Simulation summary

HSE06 run on wurtzite AlN (P6₃mc), aluminum antisite on the nitrogen site, charge -1, spin 1/2, about Cs symmetry, nucleus: Al with 4 N at 1.86 to 1.90 Å, 4.84 Å from the atom with the most spin, mean of 2 alike (remark: rough, as it's sensitive to the k-mesh; the isotropic part lacks core polarization) finished: ²⁷Al Fermi contact coupling A_iso = 10.6 MHz, ²⁷Al anisotropic hyperfine constant b (A∥ = a + 2b) = 1.72 MHz
DD-PBE0 on HSE06 geometries run on α-Al₂O₃, substitutional magnesium on the aluminum site complexed with an aluminum vacancy, charge -1, spin 1/2, about C1 symmetry, nucleus: Al with 6 O at 1.85 to 1.96 Å, 3.98 Å from the atom with the most spin (remark: the ground state is unsure; the isotropic part lacks core polarization) finished: ²⁷Al Fermi contact coupling A_iso = 5.71 MHz, ²⁷Al anisotropic hyperfine constant b (A∥ = a + 2b) = 1.78 MHz